First-principles data

r2SCAN+rVV10 predicts that I4/mcm CuAl2(110) on Fm-3m ZrO2(111) (remark: this method failed a lab check: work of separation) has an ideal work of separation of 0.911 J m⁻².
r2SCAN+rVV10 predicts that the cubic BP (111)B/trigonal ZrSe2 (0001) interface has an ideal work of separation of 0.416 J m⁻², a minimum distance across the interface d_min of 2.10 Å and an interface dipole (ID) of 0.0262 eV.
r2SCAN+rVV10 gives Pnma PdSi(101) on P4/mbm Ta3B2(110) an ideal work of separation of 4.33 J m⁻², a minimum distance across the interface d_min of 2.69 Å and a V_CPD of -0.0911 eV.
r2SCAN+rVV10 predicts that P4/nmm SmSF(001) on P4/nmm WO3(001) has an ideal work of separation of 0.527 J m⁻², a minimum distance across the interface d_min of 2.45 Å and an interface dipole (ID) of 0.725 eV.